Computed values

## TaNb14Sb (No. 123)
DFT-r2SCAN results
DOS at E_F: 1.10 per eV per atom

## NpSe3 (No. 11)
r2SCAN+rVV10 results
DOS at E_F: 0.10 per eV per atom